Computed values

Task: estimate the LAK on r2SCAN geometries result for a Zn atom (bonded to 4 O; 3.79 Å from the defect) at an O vacancy holding two H (charge +2; as one H on metal and a hydroxyl; the missing O was bonded to 2 In, 1 Ga and 1 Zn; nearest metals Zn at 2.0 Å, In at 2.2 Å, In at 2.3 Å, Ga at 2.5 Å and In at 3.4 Å) in amorphous In-Ga-Zn oxide (In:Ga:Zn = 1:2:1) (remark: such values missed their lab check; a learned potential made the glass).
Answer: quadrupole coupling C_Q of ⁶⁷Zn 41.5 MHz

Task: estimate the rev-vdW-DF2//r2SCAN+rVV10 result for the etch step (*Ge)2(*SiF)SiF + F(g) → Si-F-Si, with the radical bridging the two atoms whose bond has parted (F• breaking the Si-Si dimer bond; Ge in place of two of the site's Si neighbours) on Si(100)-(2×1), with one F on each dimer atom (1.18 nm² cell) (remark: not checked against measurements; its electronic state is in doubt).
Answer: reaction energy (from the separated reactants to the product) -3.95 eV

Q: What does ωB97X-D3(BJ) give for the homogeneous gas reaction ZrF4 + GeH3 → ZrF3 + GeH3F (abstraction route)?
A: The reaction entropy at 298 K and 1 bar is 13.4 J/(mol K) and the zero-point contribution to the reaction enthalpy is 6.5 kJ/mol.

Task: estimate the LAK on r2SCAN geometries result for a Ga atom (bonded to 4 O; 2.58 Å from the defect) at an O vacancy (charge 0; the missing O was bonded to 3 Ga; nearest metals Ga at 1.2 Å, Ga at 1.7 Å, Ga at 2.6 Å, Ga at 3.1 Å and Ga at 3.1 Å) in amorphous gallium zinc oxide with an atomic Ga:Zn ratio of 5:1 (remark: such values missed their lab check; a learned potential made the glass; includes a lasting rearrangement of the glass).
Answer: quadrupole coupling C_Q of ⁷¹Ga -25.3 MHz

Q: What does RPBE on r2SCAN geometries give for Ta_Si in IrSi (#62) (rich limits set by the pure elements or spontaneous vacancies, ignoring other compounds) (remark: not checked against measurements)?
A: The solution energy (Ir-rich, Ta from bulk Ta) is -0.21 eV and the solution energy (Si-rich, Ta from bulk Ta) is 1.12 eV.

Task: estimate the ωB97M-V/SMD//B3LYP-D4 result for the Si(OH)3-NHSiH3 + H3O⁺ acid hydrolysis reaction in water (Si–N cleavage, silicon nitride cluster model) (1 further explicit water, etchant at 1 mol/L, associative path) (remark: this method missed its lab check; with so few waters the separated reactants lie too high, so the etchant seems too reactive).
Answer: electronic energy of the reactant complex relative to the separated reactants -52.6 kJ/mol, electronic energy of the first transition state relative to the separated reactants (Si-O forms) -51.5 kJ/mol, electronic energy of the intermediate relative to the separated reactants (adduct) -62.2 kJ/mol, electronic energy of the second transition state relative to the separated reactants (Si-N breaks and H transfer) -22.9 kJ/mol and electronic energy of the product complex relative to the separated reactants -110.6 kJ/mol

Task: estimate the r²SCAN result for S interfacial diffusion along the coincidence boundary between Rh(111) and 3C-SiC(111) terminated by Si (matched at 4:3 surface cells, rotated by 30°, SiC strained by 0.7% and 0.7%) (remark: this method missed its lab check; an idealized interface).
Answer: energy of the substitutional S above the most stable state of S there 0.00 eV, energy of the pair of substitutional S and a vacancy on Rh sites above the most stable state of S there 0.85 eV and energy of the S interstitial or interstitialcy above the most stable state of S there 0.65 eV

Task: estimate the PBEsol on HSE06 geometries result for Al on Ga's site next to Li on Ga's site in beta-Ga2O3 (C2/m) (charge +1, spin 3/2, on the Ga site with 4 O at a mean 1.84 Å and the Ga site with 6 O at a mean 2.00 Å, about C1 symmetry, nucleus: Al with 6 O at 1.87 to 2.02 Å, part of the defect, 1.94 Å from the atom with the most spin) (remark: the ground state is unsure).
Answer: net spin on the atom (in its Voronoi cell) -0.006 electrons

Task: estimate the rev-vdW-DF2 result for the reaction Hf(NH2)Cp2Cl* → HfCp2Cl* + NH2* on Hf/N-terminated HfN(100) (remark: this method puts whole depositions too far uphill).
Answer: reaction energy (each species adsorbed separately) 0.50 eV

Task: estimate the PBEsol on r2SCAN geometries result for a single La impurity atom in glassy SiOₓ with x = 1.75 (charge +1, Fermi level at mid-gap, mean over cells' lowest sites) (remark: not checked against measurements; the glass is a bond-switching model).
Answer: solution energy (against bulk La) -0.72 eV and solution energy (against a free La atom) -5.46 eV

Task: estimate the ωB97M-V/C-PCM//B3LYP-D4 result for Sn–O bond cleavage by HCl in the tin silicate cluster model SnF3-OSi(OH)3 in aqueous solution (3 further explicit waters, etchant at 1 mol/L, its parts already together, a path on which the metal first binds the new group) (remark: this method missed its lab check; the metal has fewer neighbors than in many solids, so may react far more easily than its film; the metal may hold too few waters; ωB97M-V's barriers on metals are below measured ones; forms with a further bridge, which can be much lower, were left out).
Answer: Gibbs energy barrier at 25 °C (largest rise from the reactants or any minimum reached first) 42.3 kJ/mol and log10 of the Eyring rate per bond in s⁻¹ (25 °C, 1 mol/L of preassociated etchant) 5.4

Q: What does r²SCAN give for the Al_Ga–Zn_Ga pair in wurtzite GaN (charge -1, atom: N with 1 Al at 1.85 Å, 2 Ga at 1.91 to 1.92 Å and 1 Zn at 2.03 Å, 1.9 Å from the defect)?
A: The Bader charge of N (ground state) is -1.81 e and the change in the Bader charge of N (from the perfect crystal) is -0.20 e.